Simulation summary

Calculations on the reaction AlMe2* → AlMe* + Me* (further dissociation; following AlMe3 → AlMe2* + Me*; the grafted Al is bonded to three O of the surface) on bare α-Al2O3(0001) (1.37 nm² cell) with r2SCAN+rVV10 yield a QTAIM (Bader) charge of the reacting O atom at the transition state of -1.71 e, a QTAIM (Bader) charge of the reacting Al atom at the transition state of 2.50 e and a QTAIM (Bader) charge of the reacting C atom at the transition state of -0.79 e.